reaction Mo(CH2CHCH2)Cp(CO)* → Mo(CH2CHCH2)(CO)* + (Cp)* on Mo(110) by r²SCAN+rVV10//rev-vdW-DF2 (remark: this method puts whole depositions too far uphill) => reaction energy relative to isolated adsorbed species, without coadsorbate interactions -0.52 eV
cubic Li2PdAl in F-43m by PBEsol + Boltzmann transport (remark: the same calculation in r2SCAN missed its lab check) => phonon contribution to the electrical resistivity at 295 K 7.21 μΩ·cm, phonon contribution to the electrical resistivity at 373 K 9.43 μΩ·cm, phonon contribution to the electrical resistivity at 673 K 17.7 μΩ·cm
zinc-blende Ge0.5Si0.5, Re_Si, ordered model, q = -1, without phonon-carrier scattering by r²SCAN + T-matrix and Boltzmann transport (remark: this method missed its lab check on dopants that give free carriers; the real, disordered material conducts heat much less well) => threshold defect concentration (10% decrease in lattice thermal conductivity κ_lat, 300 K) 1.1e+18 per cm³, threshold defect concentration (50% decrease in lattice thermal conductivity κ_lat, 300 K) 2.6e+19 per cm³
CH3N* dissociation to CH3* + N* over the Ru/Si-terminated CsCl-type RuSi(110) slab by optB88-vdW//rev-vdW-DF2 (remark: the same calculation in rev-vdW-DF2 missed its lab check) => activation energy (Ea) relative to the adsorbed reactant state 1.89 eV